| Crystal | Space group | Case | Theory | Remark | Result | expt. |
|---|---|---|---|---|---|---|
| Pb3Zr2TiO9 | Amm2 | under biaxial strain of -1.5% in the (001) plane | SevenNet-l3i5+D3(BJ) (machine-learned potential) | - | energy relative to the unstrained cell 5.039 meV/atom; mean in-plane stress, positive in tension -3.847 GPa | - |
| L10 TiGa | - | - | DFT-r2SCAN | without LO-TO splitting | highest zone-center phonon frequency 273 cm-1 | - |
| Hf2TaTiO8 | Pm | - | DFT-PBEsol | - | formation energy -3.17 eV/atom | - |
| Na2Ni2CS | P4mm | under biaxial strain of -2% in the (001) plane | DFT-PBEsol | - | lattice constant a 3.482 Å; lattice constant c 8.320 Å; density 3.414 g/cm³; mean distance to the nearest neighbour 2.281 Å; shortest distance from S to its first shell of neighbours 2.326 Å; longest distance from S to its first shell of neighbours 2.326 Å | - |
| TiCoAl4 | R-3m | - | DFT-PBE | - | lattice constant a 3.652 Å; lattice constant c 26.74 Å; density 3.464 g/cm³; mean distance to the nearest neighbour 2.519 Å | - |
| fluorite-type cobalt disilicide | Fm-3m | - | DFT-PBEsol | - | lattice constant a 5.313 Å; density 5.097 g/cm³; mean distance to the nearest neighbour 2.301 Å | a = 5.363 Å (CaF2 type), density 4.95 g/cm³ (cubic) |
| wurtzite GaP | P63mc | - | WC | - | shear modulus (Hill average) 49.59 GPa; Young's modulus (Hill average) 125.0 GPa; elastic constant C11 159.6 GPa; elastic constant C12 57.90 GPa; elastic constant C13 40.79 GPa | GaP (F-43m): shear modulus 56.5 GPa, Young's modulus 140 GPa |
| ordered Hg0.25Zn0.75S | Pm | under biaxial strain of +3% in the (010) plane | DFT-r2SCAN | without LO-TO splitting | highest zone-center phonon frequency 322 cm-1 | - |
| Au3In4Sn2 | P-3m1 | - | SCAN | - | density of states within about 0.2 eV of the Fermi level 0.296 states/eV per atom | - |
| Ta3NbO10 | Pm | - | DFT-PBEsol | - | theoretical band gap 1.85 eV | - |
| ordered PtS0.2Se1.2Te0.6 | P3m1 | under biaxial strain of -0.5% in the (0001) plane | r2SCAN+D3(BJ) | - | density of states within about 0.4 eV of the Fermi level 0.314 states/eV per atom; energy relative to the unstrained cell 0.403 meV/atom; mean in-plane stress, positive in tension -0.719 GPa | - |
| PdPtGe | Amm2 | under +5.4% shear between [010] and [001] | PET-MAD-S 1.6 (machine-learned potential) | - | energy relative to the unstrained cell 2.937 meV/atom; shear stress 1.188 GPa | - |
| Zr3GeO8 | Immm | +2% strain along the [010] axis, no transverse cell relaxation | DFT-PBE | - | energy relative to the unstrained cell 5.277 meV/atom; uniaxial stress, positive in tension 7.150 GPa | - |
| Cu2AuAg | Pmm2 | (001) in-plane biaxial strain of +1%, no out-of-plane cell relaxation | DFT-PBE | - | energy relative to the unstrained cell 2.665 meV/atom; mean in-plane stress, positive in tension 2.658 GPa | - |
| HfZrTiN3 | P3m1 | under biaxial strain of +1% in the (0001) plane | DFT-PBEsol | - | lattice constant a 3.167 Å; lattice constant c 7.576 Å; density 9.071 g/cm³; mean distance to the nearest neighbour 2.200 Å; shortest distance from Hf to its first shell of neighbours 2.218 Å; longest distance from Hf to its first shell of neighbours 2.230 Å | - |
| CrMnO4 | Cmmm | -1.5% uniaxial strain along [100] | DFT-PBEsol | - | density of states within about 0.2 eV of the Fermi level 0.342 states/eV per atom; spin polarisation near the Fermi level -65.18 %; largest spin moment on one atom 2.128 μB; energy relative to the unstrained cell 3.121 meV/atom; uniaxial stress, positive in tension -7.294 GPa | - |